1. non-crystalline GeSiAsS (atomic ratio Ge:Si:As:S = 25:10:24:41): a learned potential mass per unit volume 3.297 g/cc, atom density 38.12 atoms/nm³, average coordination number 2.90
2. amorphous Ta56Bi27La12Ge5 oxide: r2SCAN+rVV10 (remark: a learned potential made the glass) density (d) 7.882 g/cc, Young's modulus E 83.8 GPa, average cation coordination number 5.98, average distance between bonded atoms 2.147 Å, energy of formation ΔEf -2.72 eV atom⁻¹